Task: estimate the r²SCAN result for the Cu2HgSnTeSe3 (100) surface in Cm, monoclinic.
Answer: surface energy σ 0.3 J/m²

Q: What does r²SCAN give for the (20-1) surface of lead titanium oxide (PbTi2O6) in C2/m, monoclinic?
A: The surface energy σ is 0.9 J/m².

Q: What does r²SCAN give for the (013) surface of sodium calcium lutetium fluoride (NaCaLuF6) in Imm2, orthorhombic?
A: The surface energy σ is 0.5 J/m².

Task: estimate the r²SCAN result for the (010) surface of scandium nickel silicide (Sc3Ni2Si3) in Cmcm, orthorhombic (spin-restricted).
Answer: surface energy σ 1.3 J/m²

Task: estimate the r²SCAN result for the CuAl2-type FeSn2 (101) surface.
Answer: surface energy σ 0.8 J/m²

Q: What does r²SCAN give for the intermetallic SrAl12 (112) surface in I4/mmm, tetragonal?
A: The surface energy σ is 0.9 J/m².

Task: estimate the r2SCAN+rVV10 result for the (20-21) surface of scandium silicide (Sc3Si5) in P-62m, hexagonal.
Answer: surface energy σ 1.4 J/m²

Task: estimate the r²SCAN result for the intermetallic LuNiRu (013) surface in Imma, orthorhombic (spin-restricted).
Answer: surface energy σ 2.1 J/m²

Task: estimate the r²SCAN result for the (001) surface of barium copper germanide (BaCu9Ge4) in I4/mcm, tetragonal.
Answer: surface energy σ 1.0 J/m²

Q: What does r²SCAN give for the (103) surface of yttrium indium vanadium oxide (Y7InV8O32) in I-4, tetragonal?
A: The surface energy σ is 1.1 J/m².

Q: What does r²SCAN give for the (001) surface of Cu16Cd7GeSi8Se24S8 in Cm?
A: The surface energy σ is 0.6 J/m².

Task: estimate the r²SCAN result for the (111) surface of rhenium iron germanide (Re2FeGe) in I-4m2, tetragonal.
Answer: surface energy σ 1.8 J/m²

Task: estimate the r2SCAN+rVV10 result for the (102) surface of rubidium tungsten selenide (Rb2WSe4) in Pnma, orthorhombic.
Answer: surface energy σ 0.2 J/m²

Task: estimate the r²SCAN result for the double perovskite Ba2YSbO6 (311) surface (remark: may be polar).
Answer: surface energy σ 1.5 J/m²

Task: estimate the r²SCAN result for the (10-11) surface of NaCuTe in P63/mmc.
Answer: surface energy σ 0.4 J/m²

Task: estimate the r²SCAN result for the Ga4GeSb2Te (110) surface in I-42m, tetragonal.
Answer: surface energy σ 0.6 J/m²